Computed values

- Ba2Ag2PBi (space group P-6m2): DFT (PBEsol) bulk modulus 47 GPa
- tetragonal NaFeAs (space group P4/nmm), +2% uniaxial strain along [001], other dimensions held: DFT (PBE) (remark: doubtful) electronic density of states near the Fermi level (within about 0.2 eV) 0.509 states/eV per atom, strain energy per atom 0.799 meV atom⁻¹, stress along the uniaxial loading direction (positive for tension) 0.923 GPa
- anatase (TiO2), -1.2% uniaxial strain along [001]: Buckingham (force field) lowest zone-center optical phonon frequency (negative if imaginary) 227.9 cm-1
- HfSnS4, isolated sheet: rSCAN ionisation energy 7.01 eV
- orthorhombic TiAl2 (space group Cmmm), +0.75% uniaxial strain along [001]: DFT (PBE) d_max from Ti to its first coordination shell 3.005 Å, average transverse strain -0.190 %
- rhombohedral Ag2TaNbO6 (space group R3): PW91 (remark: doubtful: it includes the strain energy of another functional's geometry) formation energy from the elements -1.95 eV/atom
- orthorhombic HfNbTi2O8 (space group Pmmm), at 8 GPa: r2SCAN meta-GGA electronic density of states near the Fermi level (within about 0.4 eV) 0.363 states/eV per atom
- trigonal TaWSe3Te (space group P3m1), +1% uniaxial strain along [1-100]: rev-vdW-DF2 cell volume per atom 22.7 Å³/atom
- orthorhombic YTaO4 (space group Imm2): HSE06 hybrid DFT calculated band gap E_g 5.95 eV [expt.: YTaO4 (phase not stated): optical gap 5.2 eV (luminescence excitation spectrum)]
- orthorhombic MgInAlO4 (space group Imma), -2% uniaxial strain along [001]: DFT (PBEsol) d_max from Al to its first coordination shell 1.999 Å, average transverse strain 0.784 %
- InGa3Se4 (space group P3m1): PBE+rVV10L (remark: doubtful: it includes the strain energy of another functional's geometry) formation energy from the elements -0.52 eV/atom
- tetragonal Y2O3 (space group P42/mcm): PBE0@PBE calculated band gap E_g 2.78 eV [expt.: Y2O3 (Ia-3): band gap 5.6 eV (approximate value)]
- tetragonal SrAl2ZrO6 (space group P4/mmm), at 8 GPa: r2SCAN meta-GGA cell volume per atom 9.7 Å³/atom
- trigonal W3MoS4Se4 (space group P3m1): GFN1-xTB (tight binding) average electron effective mass 0.98 m0
- orthorhombic LaVF6 (space group Cmme): PBE+U formation energy from the elements -3.73 eV/atom
- monoclinic SnSi5Ge6 (space group Pm): PET-OMAD-S (machine-learned potential) G_Hill 38.71 GPa, VRH-averaged elastic modulus E 98.15 GPa, Poisson's ratio from the Hill-averaged bulk and shear moduli 0.268, empirically predicted hardness H_V 5.845 GPa, polycrystalline longitudinal elastic wave velocity v_l 5.319 km s⁻¹, v_t (polycrystal) 2.995 km s⁻¹